Calculated properties

crystal & case & method & remark & result \\
\hline
clean AlN(10$\bar{1}$0) surface with an adsorbed Nb_3 cluster & lowest-energy geometry found, no chemical reaction with the support & rev-vdW-DF2 & the same calculation in r2SCAN+rVV10 missed its lab check; the program warned about an electronic state; the flat form isn't level & binding energy per atom against free atoms (positive if bound) 5.47 eV \\
5-atom antimony cluster adsorbed on the hydrogen-passivated 4H-SiC(0001) surface (one H per outermost Si) & lowest-energy geometry found, no chemical reaction with the support & PBEsol & the same calculation in r2SCAN+rVV10 missed its lab check & binding energy per atom against free atoms (positive if bound) 2.49 eV; energy to split into adsorbed clusters of 3 and 2 atoms 2.62 eV \\
a 5-atom Pd cluster on a free monolayer of MoS2, with one top S in 16 missing & lowest form found, unreacted with the surface & r2SCAN+rVV10 & this method missed its lab check & binding energy per atom against free atoms (positive if bound) 3.31 eV \\
6-atom Ni cluster on β-Si$_{3}$N$_{4}$(10$\bar{1}$0) with 4.5 NH$_{2}$ and 4.5 NH per nm² & lowest-energy geometry found, no chemical reaction with the support & rev-vdW-DF2 & the same calculation in r2SCAN+rVV10 missed its lab check; an atom lies within the surface; the program warned about an electronic state & binding energy per atom against free atoms (positive if bound) 3.14 eV \\
a 2-atom Nb cluster on graphene & lowest form found, unreacted with the surface & PBEsol & the same calculation in r2SCAN+rVV10 missed its lab check; the program warned about an electronic state & binding energy per atom against free atoms (positive if bound) 3.48 eV \\